* In2AlSb3(11-20) surface in P3m1, film thickness 4.5 Å: DFT (LDA) (remark: doubtful: it includes the strain energy of another functional's geometry) surface energy 0.51 J/m²
* Cd2Al4Se3S5 in Cm: PBE+D3(BJ) electron effective mass 0.26 electron masses
* NbMoS3Se in P3m1, Br atom occupying a S lattice site (BrS) (site 3 of 3), sublattice concentration 1/12: r2SCAN+rVV10 density of states within about 0.4 eV of the Fermi level 0.255 states/eV per atom
* PtS2 in P-3m1, sheet, 2 layers: optB88-vdW electron affinity 5.11 eV
* Ta3SbO10 in Pm, neutral O interstitial, 28-atom cell: DFT (PBEsol) largest shift of a host atom 0.706 Å
* GeSiN2O(001) surface in P21, film thickness 9.6 Å: PET-OMAD-S (machine-learned potential) surface energy 1.56 J/m²
* Rb4HCl3 in P4/mmm, Se atom occupying a Cl lattice site (SeCl) (site 1 of 2), sublattice concentration 1/12: DFT (PBEsol) lattice constant a 4.594 Å, lattice constant c 12.95 Å, mean distance from the doped site to its 6 nearest neighbours 3.286 Å, change in volume per atom 1.789 %
* B2 CoAl in Pm-3m, (110) surface, 10.0 Å film: DFT (r2SCAN) work function 4.94 eV
* TiMoWSnS8 in P-1: DFT (r2SCAN) (remark: doubtful: the cell and its end members may not have kept one structure) energy of mixing from TiMo2SnS8 and TiW2SnS8 in the C2/m structure -2.412 meV/atom
* 1T-platinum diselenide in P-3m1: optB88-vdW density of states within about 0.2 eV of the Fermi level 0.193 states/eV per atom
* In2SeS in R3m, neutral Se vacancy, 28-atom cell, from the pure elements: rev-vdW-DF2 formation energy 1.92 eV
* NbPS(001) surface in Immm, film thickness 11.9 Å: DFT (PBE) work function 5.18 eV
* PNbS4 in I-4, (100) surface, 8.4 Å film: DFT (PBEsol) (remark: doubtful: the cells may differ in a second way, such as a distortion that only some of them made, so their differences needn't come from the stated change) surface energy 0.26 J/m²
* WMn(010) surface in Cmm2, film thickness 8.5 Å: DFT (PBEsol) surface energy 3.14 J/m²
* GaBSb2 in R3m, (11-20) surface, 8.0 Å film: DFT (LDA) ionization energy 4.87 eV
* W2Mo3Si3 in C2/c, Ge substituting for Si (next to 4 Mo, 2 Si and 4 W), 1 in 12: DFT (r2SCAN) density of states within about 0.4 eV of the Fermi level 0.553 states/eV per atom
* In2ScGaO6 in R3, Hg substituting for In (site 2 of 2), 1 in 8: DFT (PBE) net spin moment of the cell 1 μB, largest spin moment on one atom 0.138 μB
* InGaP2(11-20) surface in P3m1, film thickness 8.1 Å: revPBE electron affinity 3.63 eV
* NaSrP(10-10) surface in P-62m, film thickness 13.3 Å: SevenNet-0 (machine-learned potential) surface energy 0.53 J/m²
* GeSiO4(001) surface in P21, film thickness 21.4 Å: PBE+D3(BJ) ionization energy 8.06 eV
* YSc3B8 in P6/mmm, neutral B vacancy (site 2 of 2), 24-atom cell, from the pure elements: DFT (PBEsol) formation energy 2.85 eV
* rocksalt lead(II) selenide(001) surface in Fm-3m, film thickness 12.4 Å: WC ionization energy 4.59 eV
* hafnium indium carbide MAX phase: PW91 density of states within about 0.4 eV of the Fermi level 0.278 states/eV per atom
* SnGeSeTe in Pmc21, isolated sheet, 2 layers thick: rev-vdW-DF2 (remark: doubtful) electron affinity 3.69 eV